Simulation summary

* B$_3$N$_2$P (R32), O replacing N (site 2 of 2), 1 of 12 replaced: PBE+D3 (remark: doubtful: it includes the strain energy of another functional's geometry) substitution energy E$_{sub}$ 0.05 eV
* marcasite-type NiAs$_2$, Co replacing Ni, 1 of 8 replaced: GGA-PBEsol substitution energy E$_{sub}$ -0.22 eV